Computed values

DFT-LDA gives wurtzite AlN co-doped with Ti on 8.33% of cation sites and C on 8.33% of anion sites (zero stress, one Al₄₄Ti₄C₄N₄₄ SQS supercell, best unconstrained minimum-energy path found for switching 48 f.u.) (remark: not checked against measurements) a switching barrier of 84.6 meV per formula unit.